Task: estimate the r2SCAN result for Au12CuIn3 (Amm2).
Answer: a-axis length 4.716 Å, cell parameter along the b axis 11.58 Å and unit-cell parameter c 10.45 Å

Task: estimate the r2SCAN result for As substituting for Ti in MoSi2-type Ti2Pd (I4/mmm) (1 in 18).
Answer: a-axis length 3.075 Å, unit-cell parameter c 10.07 Å, average distance from the dopant site to its 14 nearest neighbors 2.947 Å and ΔV_atom/V_atom -0.354 %